DFT results

Calculations on randomly placed Zr atoms on Al sites in NiAl (space group Pm-3m) (11.8 per 100 lattice sites, or 24% of the Al sites) with DFT-PBEsol yield a typical distance from Zr to the nearest Zr of 3.06 Å, a typical distance from Zr to the nearest Al of 2.91 Å, a typical distance from Zr to the nearest Ni of 2.57 Å, a typical distance from Al to the nearest Al of 2.82 Å, a typical distance from Al to the nearest Ni of 2.45 Å and a typical distance from Ni to the nearest Ni of 2.76 Å.